First-principles data

| Crystal | Symmetry | Theory | Computed VBM–CBM gap [eV] |
|---|---|---|---|
| AgZn2AlS4 | I-42m, tetragonal | DD-RSH-CAM | 3.8 |